Simulation summary

## Si replacing C near the SiO₂/4H-SiC interfaces on both polar faces (model 3), Si-coordinated site (CN = 4) in 4H-SiC, d = 6.4 Å from interface 1, (0001) Si face in contact with SiO₂
HISS results
remark: one site in one model; one charge is only metastable; the same calculation in HSE06 missed its lab check
transition level above valence band of 4H-SiC (+2/+1): -0.15 eV